Crystal	Space group	Case	Theory	Remark	Debye temperature from elastic wave velocities [K]
TiPt3Ag2	Cmmm, orthorhombic	-	DFT-HSE06	-	268.7
MgSc2SiS6	R-3, rhombohedral	-	DFT-r2SCAN	-	437.9
Li2S	P6_3/mmc, hexagonal	-	PET-OMat-S (machine-learned potential)	-	512.4
ordered In0.2Ga0.8Sb0.4As0.6	Imm2, orthorhombic	-	PET-OMat-S (machine-learned potential)	-	258.7
ordered In0.8Ga0.2P0.2Sb0.8	Imm2, orthorhombic	-	SevenNet-0 (machine-learned potential)	-	164.1
YAg5	C2/m, monoclinic	-	DFT-PBEsol	doubtful: it relaxed to a cell whose proportions differ from the given one's by over 8%	200.9
Rb2HgSnSe4	I-42m	on the lattice of K2HgSnSe4	DFT-PBEsol	-	170.7
Na2NbVS4	P-6m2, hexagonal	-	DFT (LDA)	-	490.3
ScPt2Ag	P4/mmm	-	DFT-r2SCAN	-	305.1
B4P3Bi	Amm2, orthorhombic	-	DFT-PBEsol	-	636.7
PtSi	P6_3/mmc, hexagonal	keeping the PtGe lattice	DFT-PBEsol	-	282.6
CdPb2SnS4	C2/m, monoclinic	keeping the MgPb2SnS4 lattice	DFT-r2SCAN	-	236.0
La4CoAg2	C2/m, monoclinic	-	DFT-PBEsol	-	147.8
CaLa2GeO6	R-3, rhombohedral	-	DFT-PBEsol	-	407.7
SrSiOSe2	P212121	-	DFT-r2SCAN	-	264.2
Na2ScSbSe4	P2/m, monoclinic	-	DFT-r2SCAN	-	285.6
InBPSb	P3m1	-	DFT-PBEsol	-	352.7
LaNi2In	P6_3/mmc, hexagonal	-	SevenNet-l3i5 (machine-learned potential)	-	220.9
WOs3	Pmmn, orthorhombic	-	DFT-PBEsol	-	449.9
In2Ga2P3Sb	Cm	-	SevenNet-0 (machine-learned potential)	-	229.8
SrScAgTe3	Cmcm, orthorhombic	-	MACE-MPA-0+D3(BJ) (machine-learned potential)	-	200.2
BaPbPCl	R3m, rhombohedral	-	optB88-vdW	-	177.6
ordered MgPbP1.5As0.5	C2, monoclinic	-	DFT-PBEsol	-	229.9
Na2ScSbS4	P2/m, monoclinic	-	DFT-PBEsol	-	368.4
PdAgF4	C2/m, monoclinic	-	DFT-r2SCAN	-	208.4
Sr2BiI	R-3m, rhombohedral	-	DFT (LDA)	-	167.4
NaAgF3	Pm-3m	-	SevenNet-0 (machine-learned potential)	-	199.2
V5In	Cmmm, orthorhombic	-	DFT-r2SCAN	-	450.1
Al4PAs3	Amm2	-	GFN1-xTB (tight binding)	-	352.2
CaCu2Al	R-3m, rhombohedral	-	DFT-HSE06	-	345.2
NbMnGa	P6_3/mmc, hexagonal	-	DFT-r2SCAN	doubtful	418.4
Ba2HgSe2F2	P-4m2	-	WC	-	218.8